- (2×1)-reconstructed Si(100) surface with one Si–OH and one Si–H per dimer, all Si–OH on the same side of the row, surface Si atom (bonded to O and 2 Si, and to C of the adsorbate; 1.4 Å below the adsorbate-free surface's top heavy atom) beside reacted CH2 (inserted into a surface Si-Si bond), adsorbed at an areal density of 0.85/nm²: r2SCAN+rVV10 (remark: the surface is metastable, as it has a lower form; other products may be lower) Si-O bond distance 1.67 Å, shortest Si–Si bond length 2.35 Å, length of the longest silicon–silicon bond 2.36 Å, bond length between surface Si and adsorbate C 1.88 Å